Simulation summary

Crystal	Space group	Case	Method	Remark	Result
MgCdCoAs2O8	P1	-	r2SCAN meta-GGA	-	magnetic moment 0.23 μB per atom
ordered W0.5Mo0.5Si(1 1 0) slab	P4mm	t_film = 11.2 Å	r2SCAN meta-GGA	-	work function 4.51 eV
Zn5S2Se3	Cm	Cu substituting for Zn (site 3 of 3), 1 in 15	r2SCAN+rVV10	doubtful	net spin moment of the cell 0.447 μB; largest spin moment on one atom 0.151 μB
Sr3CoC3N3	P63/m	-	HSE06 hybrid DFT	-	calculated widest gap near the Fermi level 1.737 eV; calculated gap between filled and empty levels 1.737 eV
Zr2Ti2PdAu	I-4m2	-	rMS-RPBEl	-	formation energy -0.45 eV per atom
Sc5Ga2Si	Fmmm	niobium substitutional on scandium (NbSc) (11-fold site), 1 of 20 replaced	HSE06 hybrid DFT	-	density of states within about 0.4 eV of the Fermi level 0.643 states/eV per atom
GeSi13C2	Cm	Ga substituting for Si (site 1 of 10), 1 in 26	r2SCAN meta-GGA	-	lattice constant a 12.88 Å; lattice constant b 7.251 Å; lattice constant c 6.397 Å; mean distance from the doped site to its nearest neighbour 2.070 Å; change in volume per atom 0.238 %
Hf3Ti2S10	C2/m	sheet, 2 layers	BEEF-vdW	-	calculated band gap 0.58 eV
Fe2Co3Ge(10-10) slab	P-3m1	t_film = 3.4 Å	r2SCAN meta-GGA	-	density of states within about 0.2 eV of the Fermi level 0.597 states/eV per atom; spin polarisation near the Fermi level -37.46 %; largest spin moment on one atom 3.152 μB
Pb2CdSeTe2(0 1 0) slab	Imm2	t_film = 6.2 Å	r2SCAN+SOC	-	electron affinity 3.86 eV
Y6AsSe5(0 1 0) slab	C2/m	t_film = 6.0 Å	PET-OMAD-S (machine-learned potential)	-	surface energy 0.91 J/m²
chalcopyrite CuGaS2	-	germanium substitutional on gallium (GeGa), 1 of 8 replaced	DD-RSH-CAM	-	calculated gap between filled and empty levels 0.000 eV
hexagonal Nb5Si3	-	gadolinium substitutional on niobium (GdNb) (8-fold site), 1 of 20 replaced	r2SCAN meta-GGA	-	substitution energy 2.40 eV
HfZr4Se7Te3	P3m1	Br substituting for Se (site 7 of 7), 1 in 21	rVV10	-	density of states within about 0.4 eV of the Fermi level 0.324 states/eV per atom
WFe4Zn	F-43m	neutral iron-on-zinc antisite (FeZn), 24-site supercell, all Δμ = 0 relative to the elemental phases	HSE06 hybrid DFT	doubtful: it includes the strain energy of another functional's geometry	formation energy -0.43 eV
W2Co3Pt4	C2/m	-	HSE12	doubtful	volume 14.2 Å³ per atom